crystal	space group	case	functional	remark	result	measured
C11b NbSi2	-	-	DFT-LDA	-	length of lattice vector a 3.244 Å; cell length c 8.163 Å; crystal density 5.764 g/cc; mean nearest-neighbour (NN) spacing 2.661 Å; minimum distance from Nb to its nearest neighbors 2.673 Å; largest Nb–ligand distance in the first coordination shell 2.710 Å	NbSi2 (P6222): density = 5.62 g/cm³
CaSb2O6	P-31m	at the lattice parameters of PbSb2O6	DFT (PBEsol)	-	direction-averaged optical dielectric constant 3.643; mean long-wavelength refractive index 1.909; refractive index difference ne − no -0.234	-
Sn4C9Si3	P3m1	-	rev-vdW-DF2	-	calculated bandgap energy 0.00 eV	-
LiSbS2	Pmmm	under 4 GPa	DFT (PBEsol)	-	cell volume per atom 20.3 Å³/atom	-
GaInZn2O5	P6_3/mmc	+1.5% equibiaxial strain in (0001)	PET-OMat-S (machine-learned potential)	-	cell volume per atom 12.5 Å³/atom	-
Al2Fe15Nd2	R-3m	-	DFT (PBE)	-	cell volume per atom 13.7 Å³/atom	-
Ni2Mo2W	C2/m	-	DFT (PBE)	-	length of lattice vector a 8.805 Å; lattice parameter b 2.634 Å; cell length c 6.682 Å; crystal density 11.74 g/cc; mean nearest-neighbour (NN) spacing 2.604 Å; conventional unit cell angle β 115.8 degrees	-
ScCuO2	R3m	-	HSE06 hybrid DFT	-	calculated bandgap energy 1.25 eV	ScCuO2 (phase not stated): band gap = 3.5 eV
LaYO3	P3m1	+1.5% uniaxial strain along [0001]	GW (G0W0 from PBE)	-	calculated minimum vertical band gap 6.186 eV	-
Ni6CoMn	P4/mmm	-	PET-OMat-S (machine-learned potential)	without LO-TO splitting	highest-frequency Γ mode without LO–TO splitting 280 cm^-1	-
La2MoSbSe2	P-4m2	at 1 GPa	PET-OMat-S (machine-learned potential)	-	cell volume per atom 26.7 Å³/atom	-
rhombohedral AlF3	-	-	PET-OMat-S+D3(BJ) (machine-learned potential)	-	second-order elastic constant C44 78.19 GPa; ν (Hill average) -0.020; aggregate compressional wave velocity VP 6.219 km s⁻¹; transverse sound velocity vt of the polycrystalline aggregate 4.440 km s⁻¹; θD^el 642.7 K	-